Formula  Space group  Case  Method  Remark  Result
ZrTiTa$_2$Mo$_6$  Amm2, #38  -  WC  -  average DOS within approximately ±0.4 eV of the Fermi level 0.870 states/eV per atom
V$_8$NiPd  Cmmm, #65  -  rev-vdW-DF2  -  average DOS within approximately ±0.4 eV of the Fermi level 1.339 states/eV per atom
Hf$_2$ZrTi$_3$N$_6$  C2/m, #12  P = 12 GPa  TM  -  average DOS within approximately ±0.4 eV of the Fermi level 0.368 states/eV per atom
Fe3GaZn2  P6/mmm  -  BEEF-vdW  not the ground state  average DOS within approximately ±0.4 eV of the Fermi level 1.035 states/eV per atom; maximum spin magnetic moment on a single atom 2.249 μ_B
Hf$_4$SnPbAs$_6$  I$\bar{4}$2m, #121  lattice fixed to that of Hf$_4$PbGeAs$_6$  rev-vdW-DF2  -  average DOS within approximately ±0.4 eV of the Fermi level 0.394 states/eV per atom
Ba$_2$Au$_2$Sn  C2/m, #12  -  rev-vdW-DF2  -  average DOS within approximately ±0.4 eV of the Fermi level 0.444 states/eV per atom
Mg$_2$Hf$_5$Zr$_3$Zn$_2$  Imm2, #44  -  DFT-HSE06  -  average DOS within approximately ±0.4 eV of the Fermi level 0.571 states/eV per atom
Ir$_5$Co  P4/mmm, #123  -  DFT-r2SCAN  -  average DOS within approximately ±0.4 eV of the Fermi level 0.980 states/eV per atom; spin polarization near the Fermi level -7.35 %; maximum phonon frequency at Γ (simulation cell) 242.6 cm^-1; maximum spin magnetic moment on a single atom 1.878 μ_B
Pb$_3$W$_2$N$_6$  I4/mmm, #139  -  OFR2  -  average DOS within approximately ±0.4 eV of the Fermi level 0.105 states/eV per atom
La$_2$CdO$_2$  Fmmm, #69  -  vdW-DF2  -  average DOS within approximately ±0.4 eV of the Fermi level 0.648 states/eV per atom
Ga$_5$B$_3$N$_6$As$_2$  P3m1, #156  -  DFT-PBEsol  -  average DOS within approximately ±0.4 eV of the Fermi level 0.071 states/eV per atom
La3Bi6SbAs2  C2/m  -1% biaxial strain in the (010) plane  optB88-vdW  -  average DOS within approximately ±0.4 eV of the Fermi level 0.573 states/eV per atom
Ba3NbSn2O9  P-3m1  -  DFT-HSE06  -  average DOS within approximately ±0.4 eV of the Fermi level 0.126 states/eV per atom
Mg$_2$CdSc$_6$Hg$_3$  Cmmm, #65  -  WC  -  average DOS within approximately ±0.4 eV of the Fermi level 1.018 states/eV per atom
CdHgTl2Cl2  P-4m2  -  r²SCAN+SOC  doubtful  average DOS within approximately ±0.4 eV of the Fermi level 0.081 states/eV per atom
HfZr$_2$Co$_6$Sn$_3$  Immm, #71  -  DFT-PBEsol  -  average DOS within approximately ±0.4 eV of the Fermi level 0.489 states/eV per atom; spin polarization near the Fermi level -1.86 %; VRH shear modulus G 83.52 GPa; Hill Young's modulus E$_H$ 216.2 GPa; maximum spin magnetic moment on a single atom 1.064 μ_B; Poisson's ratio (Voigt–Reuss–Hill average) 0.295